First-principles data

Compound, System, Functional, Remark, Result
hydrogen-terminated silicon (110) with one Si-H bond per top-layer atom, "etch step (*Si)(*SiH)2SiH + H2O(g) + H2O(g) → (*SiH)2SiH(OH) + *SiH + H2O(g) (H2O breaking the Si-Si back bond, with a second H2O as the proton's relay), 1.25 nm² surface cell", rev-vdW-DF2//r2SCAN+rVV10, r2SCAN+rVV10 missed its lab check on barriers; a higher saddle may lie on the way; a lower path may exist; the saddle covers only a later part of the step, reaction barrier measured from the adsorbed initial state 1.68 eV; transition state energy ETS referenced to the free reactants 1.19 eV
amorphous Si3N4 with 4.3 NH2 and 4.3 NH per nm², "etch step (*N)3Si(NH2) + HF(g) + HF(g) → (*N)3SiF + HF(g) + NH3(g) (HF replacing NH2, with a second HF as the proton's relay), initial d(Si–N) = 1.73, 1.73, 1.79, 1.79 Å at one Si site, 1.16 nm² supercell", RPBE//r2SCAN+rVV10, "r2SCAN+rVV10 missed its lab check on barriers; a higher saddle may lie on the way; its edge-sharing tetrahedra may be unusually reactive; one patch of a glass that a learned potential made; one site of one small amorphous model; the saddle covers only a later part of the step; the surface is metastable, as it has a lower form", reaction barrier with respect to the adsorbed reactant 0.85 eV; apparent activation barrier relative to the separated reactants -0.30 eV; overall barrier including desorption (largest rise from any state to a later one) 0.85 eV
Ge(100)-(2×1)-H with singly H-terminated dimer atoms, "reaction Ge-H* + AlCl3 → Ge-Cl* + AlHCl2 (ligand's swap with surface hydrogen), 1.28 nm² surface cell", ωB97M-V//r2SCAN+rVV10, not checked against measurements, activation energy with respect to the adsorbed reactant 0.96 eV; relative energy of the transition state (zero = separated reactants) 0.05 eV; activation energy of the reverse reaction starting from the adsorbed products 0.48 eV; overall energy barrier including desorption (largest rise from any state to a later one) 1.63 eV
a-SiO2 at a surface coverage of 4.1 OH/nm², "reaction O-H* + SiI4 → O-SiI3* + HI (first ligand exchange), 1.45 nm² supercell", RPBE//r2SCAN+rVV10, r2SCAN+rVV10 missed its lab check on barriers; one patch of a glass that a learned potential made, "ΔE‡ relative to the adsorbed reactants 0.89 eV; transition state energy ETS referenced to the non-interacting reactants 1.45 eV; Ea,rev (from adsorbed products) 1.14 eV; overall energy barrier including desorption (largest rise from any state to a subsequent one) 1.45 eV"